First-principles data

## MgTa3B8 [P6/mmm], neutral tantalum vacancy (site 2 of 2), supercell of 48 atoms
HSE12s+SOC results
density of states within about 0.4 eV of the Fermi energy: 0.208 states/eV per atom

## LaGa3Al [I4mm], neutral aluminum self-interstitial, supercell of 25 atoms
r²SCAN+SOC results
density of states within about 0.4 eV of the Fermi energy: 0.409 states/eV per atom

## Rh4NiZnIn2 [P4/mmm], neutral indium vacancy (site 1 of 2), supercell of 32 atoms
PBEsol results
density of states within about 0.4 eV of the Fermi energy: 0.890 states/eV per atom
spin polarization P close to the Fermi level: -24.51 %
total spin moment per cell: 7.43 μB
largest on-site spin moment: 0.885 μB

## Ga4AlN2As3 [R3m], neutral nitrogen vacancy (next to 4 Ga), supercell of 30 atoms
HISS results
density of states within about 0.4 eV of the Fermi energy: 0.146 states/eV per atom

## La2CoAl8 [Cmmm], Hg substituting for Al (site 3 of 3), 1 in 24
HSE06 results
density of states within about 0.4 eV of the Fermi energy: 0.278 states/eV per atom

## Ti3Pt2PdZn2Al [Amm2]
PBEsol results
density of states within about 0.4 eV of the Fermi energy: 0.642 states/eV per atom

## Sc4PdGa3 [Pmm2], neutral palladium vacancy, supercell of 32 atoms
r2SCAN results
density of states within about 0.4 eV of the Fermi energy: 0.757 states/eV per atom

## Mg4YPt2 [P4_2/mnm], magnesium-site indium, 1 of 32 replaced
HSE06 results
density of states within about 0.4 eV of the Fermi energy: 0.422 states/eV per atom